compound, symmetry, system, method, remark, result
pentatitanium trisilicide (Ti5Si3), No. 193, fluorine hopping between interstitial positions, PBEsol on rescaled r2SCAN geometries, not checked against measurements, migration barrier for diffusion along [001] (without zero-point energy) 1.80 eV; migration barrier for diffusion along [001] (with zero-point energy from r2SCAN) 1.80 eV
tantalum (Ta), No. 136, sulfur hopping between interstitial positions, RPBE on rescaled r2SCAN geometries, not checked against measurements, migration barrier for diffusion along [001] (without zero-point energy) 0.97 eV; migration barrier for diffusion along [001] (with zero-point energy from r2SCAN) 0.96 eV
tantalum disilicide (TaSi2), No. 180, "phosphorus hopping between interstitial positions, via a kick-out step in which P replaces a lattice Si atom", r²SCAN, not checked against measurements, migration barrier for diffusion along [001] (without zero-point energy) 0.80 eV; migration barrier for diffusion along [001] (with zero-point energy) 0.78 eV